Formula	Case	Method	Remark	Initial-state O 1s core-level binding energy shift relative to the O average in the defect-free film [eV]	Initial-state ΔBE(O 1s) vs. the same atom without the defect [eV]
amorphous InGaZnO₄ with a low mass density of 4.75 g cm⁻³	O atom (bonded to 2 In and 1 Ga; 2.37 Å from the defect) at interstitial H (charge +1; as a hydroxyl; nearest metals Ga at 2.4 Å, Zn at 2.6 Å, Ga at 3.2 Å, In at 3.2 Å and Ga at 3.4 Å)	r2SCAN meta-GGA	not checked against measurements; a learned potential made the glass; includes a lasting rearrangement of the glass; without the cell's charged background, about 0.2 eV higher per unit of positive charge; with the core hole its sign may differ	-0.36	0.11